First-principles data

When orthorhombic intermetallic ScPdBe in Pnma, orthorhombic is calculated with r2SCAN, the bulk modulus B0 is 118 GPa.